Calculated properties

an O vacancy holding one H in amorphous InGaZnO4 (cooled at 270 K/ps) (charge 0, with H bonded to Zn at 1.72 Å, Zn at 1.73 Å, and 2.54 Å from the nearest O) was studied in r²SCAN (remark: a learned potential made the glass), where its Bader net charge on hydrogen equals -0.47 e.